Simulation summary

At the r2SCAN level, Zr2CdAl (2 1 1) (space group P4/mmm, tetragonal) shows a surface energy of 1.69 J/m2.
At the r2SCAN+rVV10 level, anti-K2NiF4-type Ca4As2O (0 0 1) shows a surface energy of 0.74 J/m2.
At the r2SCAN level, ScRh3Ga2 (1 3 1) (space group Cmmm, orthorhombic) shows a surface energy of 1.60 J/m2.
At the r2SCAN level, LaRhTeO6 (10-13) (space group P-31c, trigonal) (remark: may be polar) shows a surface energy of 1.34 J/m2.
At the r2SCAN level, Hf2V2C3 (3 1 -1) (space group C2/m, monoclinic) shows a surface energy of 2.12 J/m2.
According to r2SCAN+rVV10, the (131) surface of RbGd2CuTe4 (space group Cmcm) has a surface energy of 0.53 J/m2.
At the r2SCAN level, PtSnO4 (1 3 0) (space group Cmmm, orthorhombic) (remark: may be polar) shows a surface energy of 1.56 J/m2.
At the r2SCAN level, the (103) surface of Zr3TiZn4 (space group P4/mmm) shows a surface energy of 1.94 J/m2.